First-principles data

compound & symmetry & theory & remark & formation energy [eV per atom] & lab value \\
\hline
monoclinic Mn6SbFeO12 & Cm, No. 8 & PBE+U & - & -1.86 & - \\
InGa2PAs2 & P3m1 & PBEsol & - & -0.26 & - \\
orthorhombic AuGaPAs & Pmm2, No. 25 & PBE & - & -0.05 & - \\
orthorhombic CoNi2B3 & Amm2, No. 38 & MACE-MPA-0 (machine-learned potential) & - & -0.28 & - \\
cubic PdNiSi & F-43m, No. 216 & PBEsol & - & -0.19 & - \\
YAlO3 & R3 & SevenNet-l3i5 (machine-learned potential) & - & -3.12 & YAlO3 (perovskite, Pnma): formation enthalpy = -1813.4 kJ/mol (298 K) \\
MgCuO2 & P4mm & LDA & doubtful: it includes the strain energy of another functional's geometry & -1.43 & - \\
trigonal VHfTaC3 & P3m1, No. 156 & PBEsol & doubtful: it includes the strain energy of another functional's geometry & -0.71 & - \\